Calculated properties

In8As3Sb5 (space group C222) was studied in r²SCAN, where its lattice constant a equals 3.216 Å, its lattice constant b equals 8.000 Å, its lattice constant c equals 32.11 Å, its density equals 7.045 g/cm³, its mean distance to the nearest neighbour equals 2.922 Å and its shortest distance from As to its first shell of neighbours equals 2.811 Å.
KRuBi2O6 (space group #146) (-3.6% biaxial strain in the (0001) plane) was studied in LDA, where its magnetic moment equals 0.0 μB/atom.
TiW2Cu (space group #99) was studied in PET-MAD-S 1.6 (machine-learned potential), where its volume equals 15 Å³/atom.
WV2MoSe8 (space group #8) (-2.4% biaxial strain in the (100) plane) was studied in HSE06+D3(BJ), where its calculated band gap equals 0.0 eV.